First-principles data

Crystal, Space group, lab value, Functional, Remark, Formation energy per atom [eV atom⁻¹]
Ca₂TiSnO₆, "P4/mmm, No. 123", -, PBEsol, -, -2.7
TaNi₃Cu₃Ga, "Pmmm, No. 47", -, MACE-MPA-0 (machine-learned potential), -, -0.1
Be₃HgS₂Te₂, "R3m, No. 160", -, r2SCAN, -, -0.5
Hf₂TiNiSi₈, "Pm, No. 6", -, PET-OMat-S (machine-learned potential), -, -0.4
TiWN, "P3m1, No. 156", -, RPBE, -, -0.8
B3 TiN, -, "TiN (Fm-3m): formation enthalpy -336.4 kJ/mol, or -1.7432 eV/atom (298 K)", revPBE, -, -1.5
Hg3SeTe2, C222, -, PET-OMat-S (machine-learned potential), -, -0.2
WAg, "Pm3̄m, No. 221", -, LAK, -, 1.5
ordered In₀.₅Ga₀.₅P₀.₅Sb₀.₅, "Cm, No. 8", -, PBE, -, -0.2
In4TeSeS2, P3m1, -, PBE+D3, -, -0.5
SiSn, Fm-3m, -, r2SCAN, doubtful: it includes the strain energy of another functional's geometry, 0.4
Mg2LaPO2, I4/mmm, -, PBEsol, -, -2.1
In2S3, Imm2, In2S3 (I41/amd): formation enthalpy -355.6 kJ/mol (298 K), LDA, -, -0.6
BaMg₂, "P6₃/mmc, No. 194", formation enthalpy -6.4 kJ/mol (Laves phase), MACE-MPA-0 (machine-learned potential), -, -0.1
ordered ZnS₀.₂₅Se₀.₅Te₀.₂₅, "I4̄, No. 82", -, PBE, -, -0.6
Ag₂PdH₄, "I4/mmm, No. 139", -, PET-OMat-S (machine-learned potential), -, 0.2